optB88-vdW//r2SCAN+rVV10 predicts that the reaction O-H* + Hf(NMe2)4 → O-Hf(NMe2)3* + HNMe2 (Hf(NMe2)4 = tetrakis(dimethylamido)hafnium) at a full inhibitor layer of dichlorodimethylsilane (bound by SiMe2Cl2 + H* → SiC2H6Cl* + HCl; 2.8 per nm²) on amorphous SiO2 with 4.1 OH per nm² (1.45 nm² cell) (remark: not checked against measurements; from a constrained structure, not a true saddle; one patch of a glass that a learned potential made; the slab has a lower form) has a transition-state level, with the zero of energy at the separated reactants of -0.77 eV and a barrier height measured from the adsorbed state of 0.15 eV.
optB88-vdW//r2SCAN+rVV10 predicts that the reaction [C6H6N]* + Ru(dmbd)(CO)3 → [C6H6N]Ru(dmbd)(CO)2* + CO (Ru(dmbd)(CO)3 = tricarbonyl(2,3-dimethylbutadiene)ruthenium) at a full inhibitor layer of aniline (bound by aniline → C6H6N* + ½ H2; 4.5 per nm²) on clean TiN(100) surface (surface cell area 1.78 nm²) (remark: not checked against measurements; from a constrained structure, not a true saddle) has a transition-state level, with the zero of energy at the separated reactants of 4.31 eV.